a C15 LaMg2(1 1 0) slab [Fd-3m] was studied in r2SCAN meta-GGA, where its γ_surf equals 0.94 J m-2.
Within HSEsol, Ag2SeO4 [Fddd] is found to have a calculated electronic band gap of 2.17 eV.
Within r2SCAN meta-GGA, Cu2MgSnS4 [I-4] is found to have a formation energy per atom of -0.74 eV atom⁻¹.
Within r2SCAN+rVV10, a Mn5GeSi2(1 1 0) slab [Cmcm] is found to have a γ_surf of 2.03 J m-2.
Within HSE06 hybrid DFT, Mg3MoO6 [R3] is found to have a HSE06 bulk modulus of 143 GPa, a shear modulus (HSE06) of 75 GPa and a modulus of elasticity (HSE06) of 191 GPa.
Bi16TiSn15O56 [P-1] was studied in HSE06 hybrid DFT, where its calculated electronic band gap equals 3.76 eV.
Within r2SCAN meta-GGA, Mg2ZnTe3 [Cc] is found to have an atomic volume of 32.0 Å^3/atom.
Vanadium incorporated on the zirconium sublattice in Zr3O3N2 [Cmcm] was studied in r2SCAN, against HSE06's band edges, where its donor level below the CBM equals 2.13 eV, its acceptor level above the VBM equals 2.51 eV and its depth of the defect's deepest level from the nearer band edge equals 1.95 eV.
Within r2SCAN meta-GGA, orthorhombic BaPbO3 is found to have a magnetic moment per atom of 0.00 μB/atom.
Within r2SCAN meta-GGA, the P_{i} defect in ScZr3N4 [Pm-3m] is found to have a change in total magnetization of the cell upon insertion of one P atom of 0.00 μB.
Within r2SCAN+rVV10, Zr4O5N2 [I4cm] (no spin) is found to have an atomic volume of 12.1 Å^3/atom.
RbLiHPO3 [C2] was studied in HSE06 hybrid DFT, where its calculated electronic band gap equals 7.71 eV.
Within r2SCAN+rVV10, a Bi2CdS4(0001) slab [R-3m] is found to have a γ_surf of 0.14 J m-2.
Within HSE06 hybrid DFT, CuGa(SO4)2 [C2/m] is found to have a calculated electronic band gap of 4.13 eV.
Within r2SCAN+rVV10, CuIn2AsTe2 [I-4m2] is found to have an atomic volume of 29.3 Å^3/atom.
a SrCaMgTeO6(1 1 -2) slab [Pc] was studied in r2SCAN meta-GGA, where its γ_surf equals 1.48 J m-2.
Within r2SCAN+rVV10, an YScAl(0 1 1) slab [Cmcm] is found to have a γ_surf of 1.53 J m-2.
Bi2O2Se [I4/mmm] was studied in r2SCAN+D4, where its magnetic moment per atom equals 0.00 μB/atom.
Within r2SCAN meta-GGA, cubic perovskite BaNpO3 is found to have a formation energy per atom of -3.39 eV atom⁻¹.
Within r2SCAN meta-GGA, NaAg23S8F8 [P1] is found to have a compression modulus of 49 GPa.
Within RPBE, a Ti6GaC4(0 1 0) slab [Pmmn] (slab: large) is found to have a H adsorption energy (RPBE) of -1.24 eV, a N adsorption energy (RPBE) of -2.55 eV and a RPBE adsorption energy of H relative to that of N of 1.314 eV.
Within r2SCAN+rVV10, KPt2Te3 [R-3m] is found to have an atomic volume of 29.3 Å^3/atom.
Ta2N3 [Ia-3] was studied in r2SCAN meta-GGA (remark: the magnetic order is undecided), where its magnetic moment per atom equals 0.06 μB/atom.
Within RPBE, a Pd16B3(2 0 -1) slab [C2/c] is found to have a γ_surf of 1.24 J m-2.